Calculated properties

Formula, System, Theory, Remark, Energy of the segregated solute minus that of the solute on an interstitial site in bulk Ta [eV]
N impurity at the Sigma 3 (111) symmetric tilt boundary about [1-10] in bcc Ta, "most favorable interstitial site, 1 solute per 0.76 nm² of boundary", r²SCAN, this method missed its lab check, -0.67